Calculated properties

Task: estimate the B3LYP result for C6H8Cl2N2Pd (space group P2/c).
Answer: calculated energy band gap 3.26 eV

Q: What does DFT (r2SCAN) give for Ga4Pd2Sc (space group R-3m)?
A: The V/N is 16.7 Å³/atom.

Task: estimate the OFR2 result for MnRuIrMgC (space group Pmmm) (remark: not the ground state).
Answer: E_form -0.09 eV atom⁻¹

Task: estimate the SevenNet-l3i5 (machine-learned potential) result for BiAgOSe (space group P4/nmm) (remark: without LO-TO splitting).
Answer: highest phonon wavenumber at q = 0 (without LO–TO splitting) 404 1/cm

Task: estimate the DFT-PBEsol result for Al4Zn4CaSrN8 (space group P1).
Answer: ρ 4.781 g/cm^3, ⟨dNN⟩ 1.977 Å, unit-cell parameter a 5.913 Å, lattice parameter b 5.992 Å, lattice constant c 6.440 Å and mean distance between the zinc site and the 4 closest atoms 2.071 Å

Task: estimate the DFT-PBEsol result for SrPb3Po4 (space group Pm-3m).
Answer: CBM effective mass 0.07 m0

Q: What does hybrid DFT (HSE06) give for NiLiBaF6 (space group C2)?
A: The calculated energy band gap is 3.05 eV.

Task: estimate the DFT (r2SCAN) result for PbSrBa2Te4 (space group P2/m) (remark: doubtful).
Answer: CBM effective mass 0.41 m0

Q: What does PBEsol+DMFT give for MnYOTe2 (space group C2/m)?
A: The calculated energy band gap is 0.00 eV.

Task: estimate the DFT-PBEsol result for Ir6ZrHfB (space group F-43m).
Answer: V/N 14.3 Å³/atom

Task: estimate the MACE-MPA-0 (machine-learned potential) result for LaNa2BiS4 (space group P-1) (-1% uniaxial strain along [001]).
Answer: E(ε) − E(0) 0.366 meV atom⁻¹ and axial stress under uniaxial loading (tensile positive) -0.476 GPa

Task: estimate the DFT-PBEsol result for GaInNi6N (space group P4/nmm).
Answer: V/N 11.2 Å³/atom

Q: What does DFT (r2SCAN) give for Pd2Ni2Pt4Zn (space group Imm2)?
A: The density of states N(E) averaged over approximately EF ± 0.2 eV is 0.688 states/eV per atom, the spin polarisation near the Fermi level is -29.66 % and the largest local magnetic moment (spin contribution) is 1.030 μ_B.

Task: estimate the DFT (r2SCAN) result for Ga4Ni5Mn (space group P4/mmm) (under 20 GPa pressure).
Answer: density of states N(E) averaged over approximately EF ± 0.2 eV 0.449 states/eV per atom, spin polarisation near the Fermi level -13.02 % and largest local magnetic moment (spin contribution) 3.672 μ_B

Q: What does v2-sregTM give for In5RhSc (space group P4/mmm)?
A: The density of states N(E) averaged over approximately EF ± 0.2 eV is 0.323 states/eV per atom.

Q: What does N12 give for CoFe3V2 (space group P6_3/mmc)?
A: The calculated energy band gap is 0.00 eV.

Task: estimate the DFT (r2SCAN) result for CdV4O10 (space group Amm2) (+1.5% uniaxial deformation along [001], cell otherwise fixed).
Answer: ⟨dNN⟩ 1.760 Å, shortest Cd nearest-neighbour distance 2.215 Å and longest Cd–neighbour distance in the first coordination sphere 2.218 Å

Task: estimate the MS-B86bl result for MnIrO4 (space group P2/m) (remark: doubtful: it includes the strain energy of another functional's geometry).
Answer: E_form -0.94 eV atom⁻¹

Q: What does hybrid DFT (HSE06) give for Pt2W3Ta (space group Cmmm)?
A: The calculated energy band gap is 0.00 eV.

Q: What does r²SCAN+rVV10 give for MoHgF6 (space group Fm-3m)?
A: The median optical transition energy is 6.133 eV.

Task: estimate the DFT (LDA) result for VBaO3 (space group Pm-3m) (remark: doubtful).
Answer: largest local magnetic moment (spin contribution) 0.193 μ_B

Task: estimate the SevenNet-0 (machine-learned potential) result for NbNiSi (space group Imm2).
Answer: polycrystalline shear modulus in the Voigt-Reuss-Hill approximation 44.48 GPa, Hill-averaged Young's modulus 122.9 GPa, energy relative to the Pnma phase 75.69 meV atom⁻¹, Poisson's ratio from the Hill-averaged bulk and shear moduli 0.381, longitudinal acoustic velocity (polycrystalline average) 5.660 km s⁻¹ and transverse acoustic velocity vT in polycrystalline form 2.480 km s⁻¹

Task: estimate the WC result for Ga2TeS (space group P4/mmm).
Answer: E_form -0.34 eV atom⁻¹

Task: estimate the DD-PBE0 result for Al5InP2As4 (space group P3m1) ((0001)-plane biaxial strain: -1.5%).
Answer: energy at which optical absorption first reaches 10 per micrometre 3.153 eV, R(589 nm) 27.61 %, refractive index at a wavelength of 589 nm 3.213, optical extinction coefficient at a wavelength of 589 nm 0.074, refractive index at a wavelength of 193 nm 1.651 and optical extinction coefficient at a wavelength of 193 nm 2.886